Computed values

crystal  case  theory  remark  ¹⁹F principal hyperfine coupling constant (smallest in magnitude) [MHz]  ¹⁹F principal hyperfine coupling constant (intermediate in magnitude) [MHz]  largest-magnitude principal value of the ¹⁹F hyperfine tensor [MHz]  core contribution to the ¹⁹F Fermi-contact hyperfine coupling [MHz]
4H-SiC  (F$_{\mathrm{C}}$–B$_{\mathrm{Si}}$) defect complex, 4H polytype, charge +1, spin 1/2, on the hexagonal site of Si and the quasi-cubic site of C, about C1 symmetry, nucleus: F with 2 Si at 1.83 to 1.85 Å, part of the defect, 2.57 Å from the atom with the most spin  HSE06  this charge is never the stable one; in a test radical the isotropic part was over 25% off the all-electron value  1398  1405  1555  -3.28